DFT results

amorphous InGaZnO4 (cooled at 3 K/ps), O atom (bonded to 1 In and 2 Ga; 2.58 Å from the defect) at an O vacancy holding one H (charge -1; as H on metal; the missing O was bonded to 3 In; nearest metals In at 1.9 Å, In at 1.9 Å, In at 2.0 Å, Zn at 2.9 Å and Ga at 3.5 Å) by DFT-r2SCAN (remark: such values missed their lab check; a learned potential made the glass; metals trap two of the electrons, and in HSE06 such forms are almost never as stable as charge +1; includes a lasting rearrangement of the glass) → C_Q (e²qQ/h) of ¹⁷O 6.12 MHz, quadrupolar asymmetry parameter ηQ 0.51